Computed values

r2SCAN run on Hf₄SiC₂ (Cmcm), single palladium impurity atom finished: palladium heat of solution = -0.57 eV, solution energy of Pd at the solubility limit = 0.52 eV, relaxation volume of the Pd solute = 3.4 Å³
r2SCAN run on Zr₃NbC₄ (R-3m), single palladium impurity atom finished: palladium heat of solution = 2.43 eV, solution energy of Pd at the solubility limit = 2.92 eV, relaxation volume of the Pd solute = 14.5 Å³
r2SCAN run on Mo₂C (dimolybdenum carbide) (P-31m), single palladium impurity atom finished: palladium heat of solution = 1.23 eV, solution energy of Pd at the solubility limit = 1.34 eV, relaxation volume of the Pd solute = 0.8 Å³
r2SCAN run on Ru7B3 (P63mc), dilute Pd solute finished: palladium heat of solution = 0.37 eV, solution energy of Pd at the solubility limit = 0.50 eV, relaxation volume of the Pd solute = 1.1 Å³
r2SCAN run on ScTiN₂ (R-3m), single palladium impurity atom finished: palladium heat of solution = 2.91 eV, solution energy of Pd at the solubility limit = 2.97 eV, relaxation volume of the Pd solute = 2.8 Å³
r2SCAN run on Ti₄MoC₅ (R-3m), single palladium impurity atom finished: palladium heat of solution = 2.25 eV, solution energy of Pd at the solubility limit = 2.69 eV, relaxation volume of the Pd solute = 14.6 Å³
r2SCAN run on ZnZr₈N₄ (I4/m), single palladium impurity atom finished: palladium heat of solution = -1.09 eV, solution energy of Pd at the solubility limit = 0.27 eV, relaxation volume of the Pd solute = -3.0 Å³
r2SCAN run on Ti5MoN6 (C2/m), dilute Pd solute finished: palladium heat of solution = 2.84 eV, solution energy of Pd at the solubility limit = 3.01 eV, relaxation volume of the Pd solute = 4.0 Å³
r2SCAN run on Ti₅Si₄ (Pnma), single palladium impurity atom finished: palladium heat of solution = -0.46 eV, solution energy of Pd at the solubility limit = 0.55 eV, relaxation volume of the Pd solute = -3.1 Å³
r2SCAN run on MnP-type nickel monosilicide (Pnma), single palladium impurity atom finished: palladium heat of solution = -0.60 eV, solution energy of Pd at the solubility limit = 0.40 eV, relaxation volume of the Pd solute = 5.8 Å³
r2SCAN run on Co₈Ga (I4/mmm), single palladium impurity atom finished: palladium heat of solution = 0.21 eV, solution energy of Pd at the solubility limit = 1.14 eV, relaxation volume of the Pd solute = 1.9 Å³